## Al4MgSc (F-43m, no. 216)
DFT-r2SCAN results
permittivity at 633 nm (ε1): -12
permittivity at 633 nm (ε2): 29